Computed values

the VRh3Ga2 (110) surface [P4/mmm, no. 123] (6.0 Å film) was studied in r2SCAN+SOC, where its density of states within about 0.2 eV of the Fermi level equals 0.697 states/eV per atom.
Within r2SCAN, a film with its surfaces parallel to the (10-10) planes of ScAuSn (about 8 Å thick (on the ordered crystal's own axes)) is found to have a density of states within about 0.2 eV of the Fermi level of 0.588 states/eV per atom.
Within HSE06, the Ti6C3N2 (110) surface [C2/m, no. 12] (13.0 Å film) is found to have a density of states within about 0.2 eV of the Fermi level of 0.309 states/eV per atom.
TiFe2Al [Fm-3m] was studied in r2SCAN, where its density of states within about 0.2 eV of the Fermi level equals 0.766 states/eV per atom, its mean Fermi velocity equals 2.155 10⁵ m/s, its spin polarisation near the Fermi level equals -91.82 % and its largest spin moment on one atom equals 0.796 μB.
the CaCo4In6 (001) surface [I-42m, no. 121] (4.8 Å film) was studied in HISS, where its density of states within about 0.2 eV of the Fermi level equals 0.328 states/eV per atom, its spin polarisation near the Fermi level equals 24.79 % and its largest spin moment on one atom equals 1.941 μB.
A sheet of ZrTe2 [R-3m] (1 layer) was studied in HSEsol+SOC, where its density of states within about 0.2 eV of the Fermi level equals 0.218 states/eV per atom.
Within r2SCAN, the (001) surface of Sc3Ag2Ga4 [C2/m] (14.5 Å film) is found to have a density of states within about 0.2 eV of the Fermi level of 0.472 states/eV per atom.
Within HSE06, the (100) surface of Au8InSn2 [C2/m] (22.1 Å film) is found to have a density of states within about 0.2 eV of the Fermi level of 0.286 states/eV per atom.
the ordered GaP0.5Sb0.5 (010) surface [C2/m, no. 12] (5.5 Å film) was studied in LDA (remark: doubtful), where its density of states within about 0.2 eV of the Fermi level equals 0.523 states/eV per atom.
Within PBEsol, the Ca2Ag (100) surface [I4/mcm, no. 140] (14.8 Å film) is found to have a density of states within about 0.2 eV of the Fermi level of 0.803 states/eV per atom.
Within HSE06, the Zr3Ti2TaN6 (010) surface [C2/m, no. 12] (9.4 Å film) is found to have a density of states within about 0.2 eV of the Fermi level of 0.284 states/eV per atom.
The (11-20) surface of TaVB4 [P6/mmm] (6.1 Å film) was studied in HSE12s, where its density of states within about 0.2 eV of the Fermi level equals 0.153 states/eV per atom.
Within MS0, the Zr4SnC2Sb (11-20) surface [P-6m2, no. 187] (8.4 Å film) is found to have a density of states within about 0.2 eV of the Fermi level of 0.433 states/eV per atom.
Co2AgAl3 [P4/mmm] was studied in PBEsol, where its density of states within about 0.2 eV of the Fermi level equals 0.533 states/eV per atom, its shear modulus (Hill average) equals 68.15 GPa, its Young's modulus (Hill average) equals 177.7 GPa, its elastic constant C11 equals 263.8 GPa, its elastic constant C12 equals 90.29 GPa and its elastic constant C13 equals 128.6 GPa.
Within SG4, a film with its surfaces parallel to the (110) planes of TiNbVIr (about 13 Å thick, with Pt for the outermost Ir) is found to have a density of states within about 0.2 eV of the Fermi level of 0.866 states/eV per atom.
Within HSE06, the ordered LaIn0.25Ga0.75 (11-20) surface [R-3m, no. 166] (5.3 Å film) (remark: doubtful: the cells may differ in a second way, such as a distortion that only some of them made, so their differences needn't come from the stated change) is found to have a density of states within about 0.2 eV of the Fermi level of 0.699 states/eV per atom.
the MnAu2Zn (110) surface [Fm-3m, no. 225] (8.9 Å film) was studied in r2SCAN, where its density of states within about 0.2 eV of the Fermi level equals 0.387 states/eV per atom and its largest spin moment on one atom equals 4.486 μB.
Within HISS, the B11 TiAu (100) surface [P4/nmm, no. 129] (8.3 Å film) is found to have a density of states within about 0.2 eV of the Fermi level of 0.638 states/eV per atom.
The (100) surface of HfPd4Au4 [I4/mmm] (8.6 Å film) was studied in r2SCAN, where its density of states within about 0.2 eV of the Fermi level equals 0.346 states/eV per atom.
Within PBEsol, the Sc2TiAs3 (110) surface [I4/mmm, no. 139] (5.3 Å film) is found to have a density of states within about 0.2 eV of the Fermi level of 0.426 states/eV per atom.
the MgCu3Zn2 (10-10) surface [P63/mmc, no. 194] (10.8 Å film) was studied in r2SCAN+D4, where its density of states within about 0.2 eV of the Fermi level equals 0.347 states/eV per atom.
Within HSEsol, the (101) surface of Mg4NbPd5 [P4/mmm] (8.7 Å film) is found to have a density of states within about 0.2 eV of the Fermi level of 0.397 states/eV per atom.
The (110) surface of CaScZnGa [F-43m] (7.3 Å film) was studied in PBEsol, where its density of states within about 0.2 eV of the Fermi level equals 0.646 states/eV per atom.
Within r2SCAN+SOC, the ZrRh3Ge2 (10-10) surface [P63/mmc, no. 194] (7.3 Å film) is found to have a density of states within about 0.2 eV of the Fermi level of 0.624 states/eV per atom.
the Ti2IrGe2 (001) surface [C2/m, no. 12] (8.4 Å film) was studied in r2SCAN+SOC, where its density of states within about 0.2 eV of the Fermi level equals 0.534 states/eV per atom.
Within r2SCAN+rVV10, the ZrTiGeSi3 (100) surface [C2, no. 5] (4.3 Å film) (remark: doubtful) is found to have a density of states within about 0.2 eV of the Fermi level of 0.404 states/eV per atom.
The (110) surface of PdAu2Sn2Sb2 [C2/m] (11.8 Å film) was studied in HISS+SOC, where its density of states within about 0.2 eV of the Fermi level equals 0.289 states/eV per atom.
Within HSE06, the Y3Au5 (10-10) surface [P-62m, no. 189] (12.6 Å film) is found to have a density of states within about 0.2 eV of the Fermi level of 0.583 states/eV per atom.
Within r2SCAN, the TiNi2CuAl2 (010) surface [Amm2, no. 38] (6.3 Å film) is found to have a density of states within about 0.2 eV of the Fermi level of 0.659 states/eV per atom.
Within r2SCAN, the Ru5AuGa6 (001) surface [Immm, no. 71] (6.4 Å film) (remark: doubtful) is found to have a density of states within about 0.2 eV of the Fermi level of 0.847 states/eV per atom.
the Zr3FeAl3Si2 (10-10) surface [P-62m, no. 189] (17.1 Å film) was studied in r2SCAN, where its density of states within about 0.2 eV of the Fermi level equals 0.475 states/eV per atom.
Within PBEsol, the (10-10) surface of CrPdAs [P-62m] (16.8 Å film) is found to have a density of states within about 0.2 eV of the Fermi level of 0.505 states/eV per atom, a spin polarisation near the Fermi level of 23.64 % and a largest spin moment on one atom of 3.381 μB.